Computed values

| compound | space group | theory | result |
|---|---|---|---|
| MgPd3 | Fm-3m | DFT (r2SCAN) | volume 15.3 Å³ per atom |
| IrCuGaAl | Cmme | DFT (r2SCAN) | states at the Fermi level 0.087 per eV per atom |
| Zr5NiSb3 | P63/mcm | DFT (r2SCAN) | states at the Fermi level per eV per atom of its element (Zr 4d) 0.92; states at the Fermi level per eV per atom of its element (Ni 3d) 0.66; states at the Fermi level per eV per atom of its element (Sb 5s) 0.012; states at the Fermi level per eV per atom of its element (Sb 5p) 0.097 |
| Ti4SbAsN2 | P-6m2 | DFT (r2SCAN) | reflectance (450 nm) 49 %; reflectance (550 nm) 53 %; reflectance (633 nm) 55 %; reflectance (650 nm) 55 % |
| Ca6Zn5Al | Cmmm | DFT (r2SCAN) | permittivity at 633 nm (ε1) -1.1; permittivity at 633 nm (ε2) 10 |
| MgZn2SeO6 | C2/c | DFT (r2SCAN) | nearest neighbours (Se–O) 1.77 Å; nearest neighbours (Zn–O) 1.91 Å; nearest neighbours (Mg–O) 2.02 Å |
| C5H4N4S | Ibam | r2SCAN + SOC | r2SCAN gap with the coupling 2.41 eV |
| Mg2Pd5Au | I4/mmm | DFT (r2SCAN) | nearest neighbours (Mg–Pd) 2.79 Å; nearest neighbours (Pd–Au) 2.79 Å; nearest neighbours (Pd–Pd) 2.79 Å |